crystal & symmetry & theory & formation energy [eV per atom] \\
\hline
ClKO2 & Cmcm & SevenNet-l3i5 (machine-learned potential) & -0.7 \\